DFT results

Pt<sub>2</sub>Ag<sub>6</sub>Mn in Immm was studied in PET-OMat-S (machine-learned potential), where its volume equals 16.9 A^3/atom.
Within r2SCAN, Na4MoN2S2 in P-1 is found to have a volume of 20.2 A^3/atom.
Within r2SCAN, In<sub>2</sub>PSb in P2<sub>1</sub>/m is found to have a volume of 24.3 A^3/atom.
Within SevenNet-l3i5 (machine-learned potential), Sr<sub>4</sub>CdO<sub>5</sub> in C2/m is found to have a volume of 16.8 A^3/atom.
Cu<sub>2</sub>SiTe<sub>3</sub> in Cm was studied in r2SCAN, where its volume equals 26.0 A^3/atom.
AlNbC in P4/nmm was studied in r2SCAN+rVV10, where its volume equals 13.0 A^3/atom.
Sc<sub>3</sub>Y<sub>5</sub>C<sub>2</sub>N<sub>2</sub>S<sub>4</sub> in Cm was studied in HSE06, where its volume equals 16.9 A^3/atom.
Fe<sub>4</sub>Ga<sub>4</sub>N in I4/mmm was studied in PBEsol, where its volume equals 11.7 A^3/atom.
Within r2SCAN+SOC, Bi<sub>3</sub>Au<sub>2</sub> in P6<sub>3</sub>/mmc is found to have a volume of 27.6 A^3/atom.
Zn<sub>2</sub>TeSe in Pmc2<sub>1</sub> was studied in r2SCAN, where its volume equals 25.5 A^3/atom.
CoZrMg in Cmcm was studied in EAM (force field) (remark: doubtful: it relaxed to a cell whose proportions differ from the given one's by over 8%), where its volume equals 17.9 A^3/atom.
Within HSEsol, VNbRbCsN<sub>4</sub> in F-43m is found to have a volume of 19.1 A^3/atom.
Au<sub>2</sub>Cu<sub>2</sub>Co<sub>3</sub>Sc<sub>2</sub> in Fmm2 was studied in PBEsol, where its volume equals 14.0 A^3/atom.
Within r2SCAN, RhSr<sub>2</sub> in Fm-3m is found to have a volume of 32.2 A^3/atom.
Within r2SCAN, Ti<sub>3</sub>HfK<sub>4</sub>S<sub>8</sub> in R-3m is found to have a volume of 21.0 A^3/atom.
Within MACE-MPA-0 (machine-learned potential), ErCsS<sub>2</sub> in R-3m is found to have a volume of 28.9 A^3/atom.